Crystal & Space group & Theory & Result \\
\hline
LiNaHgF6 & P312 & GGA-PBEsol & volume 13 Å³ per atom \\
CaInAlCl2F4 & C2 & r²SCAN & hole mass (harmonic mean over directions) 1.143 m_e; highest zone-centre vibration of the computed cell 622.8 cm⁻¹; energy of mixing from CaInAlF6 and CaInAlCl6 in the P312 structure -28.99 meV/atom \\